With SevenNet-l3i5 (machine-learned potential), we obtain for SnSi2Ge3 [No. 156] (+1% uniaxial deformation along [0001]) an energy relative to the unstrained cell of 0.642 meV/atom and a uniaxial stress, positive in tension of 0.845 GPa. Calculations on A-type yttrium oxide [No. 164] ((11-20) plane strained biaxially by +3%, remaining dimensions unchanged) with DFT-PBE yield an energy relative to the unstrained cell of 20.93 meV/atom and a mean in-plane stress, positive in tension of 7.898 GPa. With PET-OMat-S (machine-learned potential), we obtain for ordered Ta0.25Nb0.75W [No. 65] (strained +6.75% in shear between [001] and [010]) an energy relative to the unstrained cell of 21.44 meV/atom and a shear stress of 6.167 GPa. With DFT-PBEsol, we obtain for Ca2SnSb [Amm2] (+2.4% biaxial strain in the (010) plane, other dimensions held) (remark: doubtful) an energy relative to the unstrained cell of 9.102 meV/atom. With PBE+D3(BJ), we obtain for TiS2 (titanium disulfide) [No. 164] ((0001) plane strained biaxially by +2.4%, remaining dimensions unchanged) an energy relative to the unstrained cell of 9.787 meV/atom and a mean in-plane stress, positive in tension of 3.815 GPa. Calculations on InAl3O6 [R32] (+2% biaxial strain in the (0001) plane, other dimensions held) with PET-OMAD-S+D3(BJ) (machine-learned potential) yield an energy relative to the unstrained cell of 12.93 meV/atom and a mean in-plane stress, positive in tension of 10.50 GPa. Calculations on Pb4S3Se [R-3m] (-4.5% biaxial strain in the (0001) plane) with DFT-PBEsol yield an energy relative to the unstrained cell of 27.99 meV/atom and a mean in-plane stress, positive in tension of -3.799 GPa. Calculations on α-WB [I41/amd] (+1.6% biaxial strain in the (001) plane) with MACE-MPA-0 (machine-learned potential) yield an energy relative to the unstrained cell of 10.98 meV/atom and a mean in-plane stress, positive in tension of 10.35 GPa. With MACE-MPA-0 (machine-learned potential), we obtain for GeSi7C7Sn [No. 156] (+1% uniaxial deformation along [0001]) an energy relative to the unstrained cell of 0.711 meV/atom and a uniaxial stress, positive in tension of 1.744 GPa. With PET-MAD-S 1.6 (machine-learned potential), we obtain for ordered Cu2Sb0.5As0.5 [No. 99] ((001) plane strained biaxially by +2.25%, remaining dimensions unchanged) an energy relative to the unstrained cell of 9.746 meV/atom and a mean in-plane stress, positive in tension of 4.338 GPa. Calculations on Zn4S3Se [P3m1] (+1% biaxial strain in the (11-20) plane) with Stillinger-Weber (force field) yield an energy relative to the unstrained cell of 1.502 meV/atom and a mean in-plane stress, positive in tension of 1.104 GPa. Calculations on Sc2PbS4 [Pnma] (+2.4% biaxial strain in the (001) plane, other dimensions held) with PET-MAD-S 1.6 (machine-learned potential) yield an energy relative to the unstrained cell of 10.52 meV/atom and a mean in-plane stress, positive in tension of 3.022 GPa.